Calculated properties

* Sr2NiPdB2N2 (space group P-4m2), element: N, hole: whole: r2SCAN, with a whole hole first inflection of the N K edge with a whole hole 396.3 eV, first peak of the N K edge with a whole hole 397.1 eV, cross-section at the first peak of the N K edge with a whole hole 0.869 Mb, tallest peak of the N K edge with a whole hole 400.2 eV
* Re4CN (space group P-6m2), element: N, hole: whole: r2SCAN, with a whole hole first inflection of the N K edge with a whole hole 399.0 eV, first peak of the N K edge with a whole hole 399.6 eV, cross-section at the first peak of the N K edge with a whole hole 1.967 Mb, tallest peak of the N K edge with a whole hole 401.4 eV